DFT results

## Ga5InP6 (Pmm2, no. 25), neutral antisite P on the Ga sublattice (site 3 of 3), calculated in a cell of 24 atoms
TM results
remark: doubtful
net μ_spin per cell: 0.113 μ_B
maximum spin magnetic moment on a single atom: 0.012 μ_B